* monoclinic ZrO2 [P21/c], Os on Zr's site, charge -1, spin 1/2, about C1 symmetry, nucleus: Zr with 7 O at 2.06 to 2.26 Å, 3.19 Å from the atom with the most spin: HSE06 (remark: not checked against measurements) ⁹¹Zr quadrupole coupling constant CQ -20.2 MHz, EFG asymmetry (Vxx − Vyy)/Vzz 0.14